First-principles data

The (001) face of V10Mn in No. 12 (thickness t = 9.7 Å) was studied in MACE-MPA-0 (machine-learned potential), where its surface energy σ equals 2.91 J/m².

Within r2SCAN, a neutral Pt vacancy in MgYPt2 in Fm-3m (32-atom cell, from the pure elements) (remark: doubtful) is found to have a defect formation enthalpy ΔHf of 1.44 eV.